{"compound": "adsorbed SiHCl2 on Cu(111)", "method": "rev-vdW-DF2", "Bader net charge Q_ads [e]": -0.14, "change in work function due to adsorption of one adsorbate per 0.9 nm² [eV]": 0.29, "highest adsorbate normal-mode frequency (harmonic approximation) [cm⁻¹]": 1508}